Calculated properties

When the Cl impurity in a Σ7 [-111](321) symmetric tilt boundary of FCC Ir (solute coverage of 1.21 nm⁻²) is calculated with r²SCAN (remark: this method missed its lab check), the lowest segregation energy E_seg,min with respect to the most stable solute site in bulk Ir (negative if bound) is -2.24 eV.